Simulation summary

formula; space group; system; theory; remark; result
monoclinic HfO2; -; interstitial H atom complexed with F replacing O (H_i–F_O), charge -1, spin 1/2, on the O site with 3 Hf at a mean 2.08 Å, about C1 symmetry, nucleus: O with 4 Hf at 2.12 to 2.28 Å, 2.12 Å from the atom with the most spin; r2SCAN on HSE06 geometries; "this charge is never the stable one; in a test radical the isotropic part was over 25% off the all-electron value"; "¹⁷O isotropic hyperfine coupling constant -9.77 MHz; b(¹⁷O) in A∥ = a + 2b -5.68 MHz"
α-quartz SiO2; No. 154; interstitial C atom (C_i), charge +1, spin 1/2, about C1 symmetry, nucleus: O with 2 Si at 1.58 to 1.64 Å, 3.87 Å from the atom with the most spin; DD-PBE0 on HSE06 geometries; a lower, rearranged state exists; "¹⁷O isotropic hyperfine coupling constant -12.1 MHz; b(¹⁷O) in A∥ = a + 2b -4.25 MHz; nuclear quadrupole coupling constant of ¹⁷O -5.21 MHz; net spin within the atom's Voronoi cell 0.022 electrons"
alpha-Al2O3; R-3c; Ge on Al's site next to interstitial H, charge -1, spin 1/2, about C3 symmetry, nucleus: O with 4 Al at 1.88 to 1.99 Å and 1 H at 2.05 Å, 3.1 Å from the atom with the most spin, mean of 3 alike; DD-PBE0 on HSE06 geometries; -; "¹⁷O isotropic hyperfine coupling constant -6.52 MHz; b(¹⁷O) in A∥ = a + 2b -1.49 MHz; nuclear quadrupole coupling constant of ¹⁷O 2.72 MHz; net spin within the atom's Voronoi cell 0.008 electrons"
beta-Ga2O3; C2/m; C on O's site next to interstitial H, charge 0, spin 1/2, on the O site with 3 Ga at a mean 1.91 Å, about Cs symmetry, nucleus: O with 4 Ga at 1.87 to 2.09 Å, 2.87 Å from the atom with the most spin, mean of 2 alike; DFT-HSE06; this charge is never the stable one; "¹⁷O isotropic hyperfine coupling constant -8.78 MHz; b(¹⁷O) in A∥ = a + 2b -4.90 MHz; nuclear quadrupole coupling constant of ¹⁷O -2.58 MHz; electric field gradient asymmetry parameter 0.09; net spin within the atom's Voronoi cell 0.026 electrons; Ns↑ − Ns↓ in the atom's PAW sphere 0.001 electrons"